First-principles data

the reaction HCOOH* → HCOO* + H* on Ru(0001) precovered with 1.3 dmpd per nm², 1.59 nm² cell, dmpd: 2,4-dimethylpentadienyl by optB88-vdW//rev-vdW-DF2 (remark: the same calculation in rev-vdW-DF2 missed its lab check on clean surfaces' barriers; the clean surface's cell may differ in width) => ΔΔE_TS (covered − clean, each vs. gas phase) -0.17 eV
RhCl(PF3)2* + H* → Rh(PF3)2* + HCl* on Rh(211) predosed to 11.2 H per nm², cell cross-section 1.78 nm^2 by rev-vdW-DF2 (remark: this method missed its lab check on clean surfaces' barriers; the clean surface was searched harder than the layer; only an estimate, as no saddle converged; a reactant or product has no intact minimum; the clean surface's value is doubtful) => ΔΔE_TS (covered − clean, each vs. gas phase) 1.01 eV
IrH(CO)4* → Ir(CO)4* + H* on Ir(111) precovered with 5.8 CO/nm², cell cross-section 1.03 nm^2 by rev-vdW-DF2 (remark: this method missed its lab check on clean surfaces' barriers; the layer rearranges into a higher form than its reference, and a lower one may exist; only an estimate, as no saddle converged; the clean surface's value is doubtful) => ΔΔE_TS (covered − clean, each vs. gas phase) 1.03 eV
reaction Mo(CH2CHCH2)Cp(CO)2* → Mo(CH2CCH2)Cp(CO)2* + H* on Mo(321) precovered with 6.6 CO per nm², cell cross-section 1.67 nm^2 by optB88-vdW//rev-vdW-DF2 (remark: the same calculation in rev-vdW-DF2 missed its lab check on clean surfaces' barriers; the barrier may be far too high, as the path may not begin at the reactant's lowest pose; the clean surface was searched harder than the layer) => ΔΔE_TS (covered − clean, each vs. gas phase) 1.78 eV